Crystal, Case, Functional, Remark, Minimum N–oxygen vacancy separation [angstrom], d_min(N–N) [angstrom], Shortest distance from O vacancy to N [Å], Mean change of the bond vectors well away from the dopants [angstrom]
a free-standing (001) film of 6 cation layers cut from polar orthorhombic (Pca21) HfO2, "polar axis c, 1×2 cell, with 2 × (OH⁻ added on the positive face and H⁺ added on the negative face), doped with 2 N for O and 1 O vacancy per 52 Å² cell, dopants in the outermost cation layer at the polarization's positive face", r²SCAN+rVV10, not checked against measurements; includes a lasting rearrangement of the host, 5.01, 3.50, 3.99, 0.01